Task: estimate the HSE06 result for Sn on Ga's site next to a vacancy of Ga in beta-Ga2O3 (C2/m) (in its lowest form at each charge) (remark: its two charges lie on unlike sites or axes; not checked against measurements).
Answer: ε(0/−2) − Ev 1.75 eV, pressure coefficient of ε(0/-2) − EV 16 meV/GPa and rate of change with pressure of EC − ET for the (0/-2) level 30 meV/GPa

Task: estimate the r2SCAN result for Ru at the Σ5 (001) twist grain boundary in fcc Cu (solute concentration at the boundary of 1 atom/0.64 nm²) (remark: only its sign was checked against measurements).
Answer: change in ideal work of separation per segregant atom, Rice-Wang thermodynamic model, segregant at its most favourable site on either fracture surface (negative if embrittling) 0.04 eV and areal change in separation energy caused by the solute, for the most favorable site on either fracture surface 0.01 J/m^2

Q: What does r²SCAN + Boltzmann transport with a constant mean free path give for Heusler MgNi2In (geometry optimized at the r²SCAN level) (remark: not checked against measurements)?
A: The Δρ⊥/ρ0 (orbital, averaged over three axes, Bλ = 100 T·nm) is 1.3 %, the Δρ⊥/ρ0 (orbital, averaged over three axes, Bλ = 1000 T·nm) is 25 %, the ordinary (orbital) longitudinal magnetoresistance averaged over three axes at a field–mean-free-path product of 100 T nm is 0.14 % and the ordinary (orbital) longitudinal magnetoresistance averaged over three axes at a field–mean-free-path product of 1000 T nm is 4.2 %.

Q: What does r2SCAN give for an O atom (bonded to 2 In and 1 Ga; 3.84 Å from the defect) at an O vacancy holding one H (charge -1; as H on metal; the missing O was bonded to 2 In, 1 Ga and 1 Zn; nearest metals Zn at 1.8 Å, In at 1.8 Å, Zn at 2.5 Å, In at 2.7 Å and In at 3.5 Å) in amorphous 4:1:1 indium-gallium-zinc oxide (remark: not checked against measurements; a learned potential made the glass; it may ionize in a larger cell; metals trap two of the electrons, and in HSE06 such forms are almost never as stable as charge +1; without the cell's charged background, about 0.2 eV higher per unit of positive charge; with the core hole its sign may differ)?
A: The O 1s binding energy shift without final-state effects, relative to the O average in the defect-free film is 0.10 eV and the defect-induced initial-state shift in the O 1s binding energy of the same atom is 0.14 eV.

Q: What does LAK on r²SCAN geometries give for a Ga atom (bonded to 5 O; 3.75 Å from the defect) at an O vacancy (charge +2; the missing O was bonded to 1 In, 1 Ga and 1 Zn; nearest metals In at 1.7 Å, Zn at 2.1 Å, Zn at 3.0 Å, Ga at 3.1 Å and Ga at 3.4 Å) in amorphous InGaZnO4 (remark: such values missed their lab check; a learned potential made the glass; includes a lasting rearrangement of the glass)?
A: The ⁷¹Ga quadrupole coupling C_Q (eQV_zz/h) is -25.1 MHz.

Task: estimate the rev-vdW-DF2//r²SCAN+rVV10 result for the reaction Mo(CO)6 → Mo(CO)5* + CO* at a full inhibitor layer of benzotriazole (bound by benzotriazole → C6H5N3*; 2.0 per nm²) on bare Mo(110) (1.54 nm² cell) (remark: not checked against measurements; the inhibitors move aside, over an unknown barrier).
Answer: energy of the adsorbed products relative to the separated reactants -1.60 eV

Q: What does HSE06 give for Si on C's site next to a vacancy of C in C (Fd-3m) (in its lowest form at each charge)?
A: The P_min (q = 0), lowest principal value of the elastic dipole tensor Pij (P > 0 for expansion) is -18.7 eV, the intermediate principal elastic dipole component, charge 0 (sign convention: positive = expansive) is 23.3 eV and the P1 in the 0 charge state (elastic dipole principal values ordered P1 ≥ P2 ≥ P3, positive for dilatation of the crystal) is 23.3 eV.

Q: What does PBEsol on r²SCAN geometries give for a Mn interstitial defect in nickel monosilicide (Pnma) (remark: not checked against measurements; it pushes an atom of Ni off its site)?
A: The impurity formation energy of Mn with μ_Mn = E_bulk(Mn) is 1.15 eV.

Q: What does r²SCAN+rVV10 give for Ge on As's site in As2Se3 (C2/m) (on the 4i site with 6 Se neighbours at a mean 2.68 Å)?
A: The Bader charge of the Ge atom in charge state +1 is 1.00 e, the Bader charge of the Ge atom in charge state 0 is 0.87 e and the Bader charge of the Ge atom in charge state -1 is 0.76 e.

Q: What does r2SCAN give for an O atom (bonded to 1 Ga and 2 Zn; 3.83 Å from the defect) at interstitial H (charge +1; as a hydroxyl; nearest metals In at 2.6 Å, In at 2.7 Å, Zn at 2.9 Å, In at 3.2 Å and In at 3.3 Å) in amorphous 4:2:3 indium-gallium-zinc oxide (remark: such values missed their lab check; a learned potential made the glass; the sign means little, as η is near 1)?
A: The ¹⁷O QCC (C_Q) is -3.10 MHz and the EFG asymmetry parameter η is 0.99.

Task: estimate the rev-vdW-DF2 result for CH3_ads → CH2_ads + H_ads on silicon-terminated tetragonal WSi2(112) (remark: this method missed its lab check; the surface itself rearranges).
Answer: activation barrier relative to the adsorbed reactant 1.54 eV

Task: estimate the optB88-vdW//rev-vdW-DF2 result for the reaction Ti(N(CH3)2)Cl* → TiCl* + N(CH3)2* on Al-terminated γ-TiAl(110) (remark: the same calculation in rev-vdW-DF2 missed its lab check).
Answer: activation barrier relative to the adsorbed reactant 1.11 eV

Task: estimate the harmonic transition-state theory on r²SCAN+rVV10//rev-vdW-DF2 result for CH3CHOH(a) → CH3COH(a) + H(a) on the Rh(111) facet (remark: the same calculation in rev-vdW-DF2 missed its lab check on barriers; the slab's lower magnetic state isn't used).
Answer: 200 °C forward rate constant, log10(k/s⁻¹) 10.7, 300 °C forward rate constant, log10(k/s⁻¹) 11.1, 400 °C forward rate constant, log10(k/s⁻¹) 11.4 and log10 of the site-normalized backward rate constant in s⁻¹ at unit coverages, 300 °C 5.8

Q: What does r2SCAN give for an O atom (neighbours Ga at 1.83 Å (which has 4 O), Zn at 1.93 Å (4 O), Zn at 2.01 Å (5 O), Ga at 2.28 Å (5 O); 2.53 Å from the defect) at interstitial H (charge 0; as H on metal; nearest metals Zn at 1.8 Å, Zn at 1.8 Å, Ga at 2.9 Å, Ga at 2.9 Å and Zn at 3.2 Å) in amorphous 1:3:6 indium-gallium-zinc oxide (remark: a learned potential made the glass; the structure isn't a minimum in HSE06; this form is never the stable one in HSE06)?
A: The integrated s spin density within the atom's PAW sphere is 0.003 electrons and the p-orbital spin population in the atom's PAW sphere is 0.078 electrons.

Task: estimate the r²SCAN+rVV10 result for a loss peak (mostly the Ge-H stretch of GeH2 bonded to two Si; the higher in wavenumber of 2 such) in the infrared difference spectrum (after less before, reacting groups only, field normal to the surface, 20 cm-1 line width) of the step H* + H* → H2(g) (with one atom from each of two neighbouring top atoms that aren't dimerised (SiH-H and GeH-H); each site atom also has an outer H) on H-covered Si(001)-2×1 (2.4 nm² cell) (remark: not checked against measurements; this method's intensities are noisy on Si and Ge, and weak ones by twofold or more; the product may have lower forms).
Answer: IIR lost per cell (one line of equal height) 9.4 km/mol

Task: estimate the HISS result for a Si dangling bond (backed by two Si and one O) with Sb in place of the Si near the interface of HfO2/SiO2 on Si(001) (top interface SiO2/Si(001), no. 1, 0.6 Å on the Si side) (remark: one site in one model; shallow levels aren't counted).
Answer: charge state stable for all Fermi levels in the Si band gap 0.00 e